DFT results

formula; symmetry; functional; result
Y3Sc2Si3; P63/mcm; DFT-r2SCAN; rms electron velocity at the Fermi level 2.23 10⁵ m/s
Mn3GaH; P4mm; DFT-r2SCAN; "rms electron velocity at the Fermi level 2.12 10⁵ m/s; ω_p²(majority spin) − ω_p²(minority spin) 0.0 eV²"
ThPt2Si2; P4/nmm; DFT-r2SCAN; "rms electron velocity at the Fermi level 6.19 10⁵ m/s; intermediate plasma frequency ωp normalized to the smallest ωp 2.1"
VMnOs2; Fm-3m; DFT-r2SCAN; rms electron velocity at the Fermi level 4.93 10⁵ m/s
WAl12; Im-3; DFT-r2SCAN; rms electron velocity at the Fermi level 5.56 10⁵ m/s
CaCu5-type YCo5; -; DFT-r2SCAN; "rms electron velocity at the Fermi level 2.44 10⁵ m/s; ω_p²(majority spin) − ω_p²(minority spin) 9.8 eV²"
LiTi3O4; Pm-3m; DFT-r2SCAN; rms electron velocity at the Fermi level 4.47 10⁵ m/s
Li2CdSb; Fm-3m; DFT-r2SCAN; rms electron velocity at the Fermi level 11.70 10⁵ m/s
Zr3Te; I-4; DFT-r2SCAN; rms electron velocity at the Fermi level 1.59 10⁵ m/s
YCCl; C2/m; r2SCAN+rVV10; "rms electron velocity at the Fermi level 7.04 10⁵ m/s; largest principal value of the plasma frequency tensor 5.49 eV; in-plane averaged ωp 4.80 eV"
BaPtP; P6_3/mmc; DFT-r2SCAN; "rms electron velocity at the Fermi level 5.36 10⁵ m/s; intermediate plasma frequency ωp normalized to the smallest ωp 4.5"
La3Ru2Ge3; Cmcm; DFT-r2SCAN; rms electron velocity at the Fermi level 2.09 10⁵ m/s
CsRh2BiAs; P4/nmm; DFT-r2SCAN; "rms electron velocity at the Fermi level 5.07 10⁵ m/s; intermediate plasma frequency ωp normalized to the smallest ωp 4.2"
Cs3Rh6Bi2As4; I4mm; DFT-r2SCAN; "rms electron velocity at the Fermi level 5.53 10⁵ m/s; intermediate plasma frequency ωp normalized to the smallest ωp 3.6"
InTi4N3; R-3m; DFT-r2SCAN; rms electron velocity at the Fermi level 2.04 10⁵ m/s
Hf2TiSb; Cmcm; DFT-r2SCAN; rms electron velocity at the Fermi level 3.23 10⁵ m/s
C40 WAl2; -; DFT-r2SCAN; rms electron velocity at the Fermi level 2.40 10⁵ m/s
Zr3AsSe3; Cm; DFT-r2SCAN; "rms electron velocity at the Fermi level 3.91 10⁵ m/s; plasma energy ratio max(ħω_p)/min(ħω_p) 1.39"
mitrofanovite Pt3Te4; R-3m; DFT-r2SCAN; "rms electron velocity at the Fermi level 8.15 10⁵ m/s; r2SCAN mean in-plane plasma frequency ωp,∥ 5.30 eV"
ThMn2Ga3; P6/mmm; DFT-r2SCAN; "rms electron velocity at the Fermi level 4.99 10⁵ m/s; ω_p²(majority spin) − ω_p²(minority spin) 2.9 eV²"
CoCuAl2; Fm-3m; DFT-r2SCAN; rms electron velocity at the Fermi level 4.94 10⁵ m/s
BaCu2Sb2; I4/mmm; DFT-r2SCAN; "rms electron velocity at the Fermi level 7.34 10⁵ m/s; intermediate plasma frequency ωp normalized to the smallest ωp 2.7"
V2Fe4H; P4/mmm; DFT-r2SCAN; "rms electron velocity at the Fermi level 4.06 10⁵ m/s; ω_p²(majority spin) − ω_p²(minority spin) 2.6 eV²"
LaW3O9; P-3m1; DFT-r2SCAN; rms electron velocity at the Fermi level 6.91 10⁵ m/s
Y2C2I; C2/c; DFT-r2SCAN; "rms electron velocity at the Fermi level 5.29 10⁵ m/s; intermediate plasma frequency ωp normalized to the smallest ωp 2.5"
Ba3InN; C2/m; DFT-r2SCAN; rms electron velocity at the Fermi level 2.57 10⁵ m/s
CsPd6B2; P-31m; DFT-r2SCAN; "rms electron velocity at the Fermi level 8.01 10⁵ m/s; intermediate plasma frequency ωp normalized to the smallest ωp 2.8"
InNb2CS2; P-3m1; DFT-r2SCAN; "rms electron velocity at the Fermi level 6.68 10⁵ m/s; r2SCAN mean in-plane plasma frequency ωp,∥ 5.97 eV"
Pt5Al2B; I-42m; DFT-r2SCAN; rms electron velocity at the Fermi level 4.32 10⁵ m/s
Mn2FeH2; I4/mmm; DFT-r2SCAN; rms electron velocity at the Fermi level 1.78 10⁵ m/s
BiNi3Se6; R-3; DFT-r2SCAN; "rms electron velocity at the Fermi level 1.73 10⁵ m/s; intermediate plasma frequency ωp normalized to the smallest ωp 2.0"